{"formula": "NiGaSi(1 1 1) surface", "sg": "#216", "case": "sites: 2", "xc": "RPA, on RPBE's structures", "ΔE_H* (RPA) [eV]": -0.50, "adsorption energy difference (H minus CO) in the random phase approximation [eV]": 0.25}
{"formula": "NiIrGe₂(1 0 0) surface", "sg": "#4", "xc": "RPA, on RPBE's structures", "ΔE_H* (RPA) [eV]": 0.00}
{"formula": "dinickel boride(1 0 1) surface", "sg": "#140", "case": "sites: 1", "xc": "RPA, on RPBE's structures", "ΔE_H* (RPA) [eV]": -0.29}
{"formula": "ThPd₅Cd₂(0 0 1) surface", "sg": "#139", "case": "sites: 1", "xc": "RPA, on RPBE's structures", "ΔE_H* (RPA) [eV]": -0.09}
{"formula": "RhZn₂Ga(0 1 1) surface", "sg": "#67", "case": "sites: 1", "xc": "RPA, on RPBE's structures", "remark": "relaxed again to a volume 8% larger than its try's", "ΔE_H* (RPA) [eV]": -0.26}
{"formula": "Ti₃NbN₄(0 1 0) surface", "sg": "#65", "case": "sites: 1", "xc": "RPA, on RPBE's structures", "ΔE_H* (RPA) [eV]": -0.13, "ΔE_S* (RPA) [eV]": -1.16, "E_ads(H) − E_ads(S) (RPA) [eV]": 1.03}
{"formula": "NiPtSi(1 1 1) surface", "sg": "#129", "case": "sites: 1", "xc": "RPA, on RPBE's structures", "ΔE_H* (RPA) [eV]": -0.27}
{"formula": "Cu2Sb-type MnFeAs(0 0 1) surface", "case": "sites: 1", "xc": "RPA, on RPBE's structures", "ΔE_H* (RPA) [eV]": 0.65, "CO adsorption energy E_ads calculated within the random-phase approximation (RPA) [eV]": -0.01, "adsorption energy difference (H minus CO) in the random phase approximation [eV]": 0.66}
{"formula": "ScAg₃Hg₂(0001) surface", "sg": "#189", "case": "sites: 1", "xc": "RPA, on RPBE's structures", "ΔE_H* (RPA) [eV]": 0.32, "CO adsorption energy E_ads calculated within the random-phase approximation (RPA) [eV]": -0.63, "adsorption energy difference (H minus CO) in the random phase approximation [eV]": 0.95}
{"formula": "Pt2BiSb", "sg": "Pmmn", "case": "(001) surface, sites: 1", "xc": "RPA, on RPBE's structures", "ΔE_H* (RPA) [eV]": -0.12}
{"formula": "Y₂BiSb(0 0 1) surface", "sg": "#123", "case": "sites: 1", "xc": "RPA, on RPBE's structures", "ΔE_H* (RPA) [eV]": 0.98, "CO adsorption energy E_ads calculated within the random-phase approximation (RPA) [eV]": -0.41, "adsorption energy difference (H minus CO) in the random phase approximation [eV]": 1.39}
{"formula": "ordered Hf₀.₂₅Zr₀.₇₅N(1 0 0) surface", "sg": "#221", "case": "sites: 1", "xc": "RPA, on RPBE's structures", "ΔE_H* (RPA) [eV]": -0.38}